Task: estimate the PBEsol result for CsRb3K2As2 (P3m1) (+1% uniaxial strain along [0001]) (remark: without LO-TO splitting).
Answer: highest Γ-point phonon frequency 127 cm-1

Task: estimate the BEEF-vdW result for Pb2SSe3Sn2 (Pmm2) (+0.75% [010] uniaxial strain) (remark: without LO-TO splitting).
Answer: highest Γ-point phonon frequency 186 cm-1

Q: What does HSE06 give for BaIr2Sn2 (I4/mmm) (remark: without LO-TO splitting)?
A: The highest Γ-point phonon frequency is 209 cm-1.

Task: estimate the LDA result for AlCu (Pm-3m) ((001) in-plane biaxial strain of +2.4%, no out-of-plane cell relaxation) (remark: without LO-TO splitting).
Answer: highest Γ-point phonon frequency 231 cm-1

Q: What does PBEsol give for ordered Ba0.25Ca0.75Se (P4/mmm) (at a pressure of 6 GPa) (remark: without LO-TO splitting)?
A: The highest Γ-point phonon frequency is 265 cm-1.

Task: estimate the PET-OMat-S (machine-learned potential) result for Cd3MgS7Zn3 (R3m) (remark: without LO-TO splitting).
Answer: highest Γ-point phonon frequency 371 cm-1

Task: estimate the MACE-MPA-0 (machine-learned potential) result for Ti2WPd (P4/mmm) (remark: without LO-TO splitting).
Answer: highest Γ-point phonon frequency 274 cm-1

Task: estimate the HSE06 result for Rh2CdPb3 (Fmmm) (remark: without LO-TO splitting).
Answer: highest Γ-point phonon frequency 172 cm-1

Q: What does MACE-MPA-0+D3(BJ) (machine-learned potential) give for CN6O (Pnma) (at 2 GPa) (remark: without LO-TO splitting)?
A: The highest Γ-point phonon frequency is 2226 cm-1.

Q: What does PBEsol give for CaPt2Y (Amm2) (remark: without LO-TO splitting)?
A: The highest Γ-point phonon frequency is 213 cm-1.

Q: What does PBEsol give for Cr3Ir2NiZr6 (Cmmm) (remark: without LO-TO splitting)?
A: The highest Γ-point phonon frequency is 243 cm-1.

Task: estimate the r2SCAN result for Cd2Mg2STe3 (Cm) ((001) in-plane biaxial strain of -3.6%, no out-of-plane cell relaxation) (remark: without LO-TO splitting).
Answer: highest Γ-point phonon frequency 343 cm-1

Q: What does HSE06 give for Au2LaZn2 (I4/mmm) (+1% [001] uniaxial strain) (remark: without LO-TO splitting)?
A: The highest Γ-point phonon frequency is 157 cm-1.

Task: estimate the PBEsol result for Ag2GaSSe3Tl (P1) (remark: without LO-TO splitting).
Answer: highest Γ-point phonon frequency 314 cm-1

Task: estimate the optB88-vdW result for ClPSe (P21/m) (remark: without LO-TO splitting).
Answer: highest Γ-point phonon frequency 367 cm-1

Q: What does PBEsol give for AgCuV3 (I4mm) (remark: without LO-TO splitting)?
A: The highest Γ-point phonon frequency is 312 cm-1.

Q: What does PBEsol give for Mg3STe2 (Cc) (+1.5% (001) biaxial strain) (remark: without LO-TO splitting)?
A: The highest Γ-point phonon frequency is 309 cm-1.

Task: estimate the vdW-DF3-opt1 result for Br4Li2Mg (Cmmm) (remark: without LO-TO splitting).
Answer: highest Γ-point phonon frequency 347 cm-1

Task: estimate the PBEsol result for BaCrF6 (R-3m) (-1% (0001) biaxial strain) (remark: without LO-TO splitting).
Answer: highest Γ-point phonon frequency 610 cm-1

Task: estimate the r2SCAN result for Sc3Al2N5 (R-3m) (remark: without LO-TO splitting).
Answer: highest Γ-point phonon frequency 756 cm-1

Q: What does r2SCAN give for CsK2InCl6 (R3) (remark: without LO-TO splitting)?
A: The highest Γ-point phonon frequency is 266 cm-1.

Task: estimate the MACE-MPA-0 (machine-learned potential) result for InPt2Zn (Pmm2) (+1% (010) biaxial strain) (remark: without LO-TO splitting).
Answer: highest Γ-point phonon frequency 178 cm-1

Task: estimate the r2SCAN result for B3V (R-3m) (remark: without LO-TO splitting).
Answer: highest Γ-point phonon frequency 936 cm-1

Q: What does PET-OMat-S (machine-learned potential) give for Cd3Mg2Sc2Zn (P-4m2) (remark: without LO-TO splitting)?
A: The highest Γ-point phonon frequency is 234 cm-1.